Calculated properties

fluorite-type CoSi<sub>2</sub>, hydrogen interstitial defect
functional: r2SCAN
binding energy E<sub>b</sub> of one inserted H atom: -0.88 eV
V(host + one H atom) − V(host): 2.8 Å³
ΔM<sub>tot</sub> of the cell on adding one H atom: 0.00 Bohr magnetons

tetragonal Sc<sub>2</sub>NiAl<sub>8</sub> (space group P4/mmm, No. 123), hydrogen interstitial defect
functional: r2SCAN
binding energy E<sub>b</sub> of one inserted H atom: -0.49 eV
V(host + one H atom) − V(host): 2.0 Å³
ΔM<sub>tot</sub> of the cell on adding one H atom: 0.00 Bohr magnetons

Ba2LaO3 (space group Immm), interstitial H
functional: r2SCAN
binding energy E<sub>b</sub> of one inserted H atom: 0.29 eV
V(host + one H atom) − V(host): 8.5 Å³
ΔM<sub>tot</sub> of the cell on adding one H atom: 0.00 Bohr magnetons

triclinic Cu<sub>23</sub>Ag<sub>17</sub> (space group P1, No. 1), hydrogen interstitial defect
functional: r2SCAN
binding energy E<sub>b</sub> of one inserted H atom: -0.26 eV
V(host + one H atom) − V(host): 3.0 Å³
ΔM<sub>tot</sub> of the cell on adding one H atom: 0.00 Bohr magnetons

orthorhombic TiV<sub>3</sub>C (space group Pnma, No. 62), hydrogen interstitial defect
functional: r2SCAN
remark: in a cell of 40 atoms
binding energy E<sub>b</sub> of one inserted H atom: 0.93 eV
V(host + one H atom) − V(host): 1.0 Å³

hexagonal Ba<sub>4</sub>Ta<sub>2</sub>O<sub>9</sub> (space group P6<sub>3</sub>/m, No. 176), hydrogen interstitial defect
functional: r2SCAN
binding energy E<sub>b</sub> of one inserted H atom: -1.95 eV
V(host + one H atom) − V(host): -1.1 Å³
ΔM<sub>tot</sub> of the cell on adding one H atom: 1 Bohr magnetons

cubic Zr<sub>6</sub>In<sub>2</sub>N (space group Fm-3m, No. 225), hydrogen interstitial defect
functional: r2SCAN
remark: with a doubt in its output
binding energy E<sub>b</sub> of one inserted H atom: 1.30 eV

tetragonal SrNi<sub>4</sub>Cu<sub>8</sub> (space group I4/mmm, No. 139), hydrogen interstitial defect
functional: r2SCAN
binding energy E<sub>b</sub> of one inserted H atom: 0.09 eV
V(host + one H atom) − V(host): 4.8 Å³
ΔM<sub>tot</sub> of the cell on adding one H atom: 0.00 Bohr magnetons

orthorhombic NbIrGe (space group Pnma, No. 62), hydrogen interstitial defect
functional: r2SCAN
binding energy E<sub>b</sub> of one inserted H atom: -0.50 eV
V(host + one H atom) − V(host): 2.2 Å³
ΔM<sub>tot</sub> of the cell on adding one H atom: 0.00 Bohr magnetons

monoclinic Pd<sub>5</sub>B (space group P2<sub>1</sub>/c, No. 14), hydrogen interstitial defect
functional: r2SCAN
binding energy E<sub>b</sub> of one inserted H atom: 0.10 eV
V(host + one H atom) − V(host): 3.8 Å³
ΔM<sub>tot</sub> of the cell on adding one H atom: 0.00 Bohr magnetons

Y3InTe2 (space group Immm), interstitial H
functional: r2SCAN+rVV10
binding energy E<sub>b</sub> of one inserted H atom: 0.10 eV
V(host + one H atom) − V(host): 2.3 Å³
ΔM<sub>tot</sub> of the cell on adding one H atom: 0.00 Bohr magnetons

trigonal ZrAl<sub>4</sub>C<sub>4</sub> (space group P-3m1, No. 164), hydrogen interstitial defect
functional: r2SCAN
binding energy E<sub>b</sub> of one inserted H atom: 0.11 eV
V(host + one H atom) − V(host): 1.4 Å³
ΔM<sub>tot</sub> of the cell on adding one H atom: 0.00 Bohr magnetons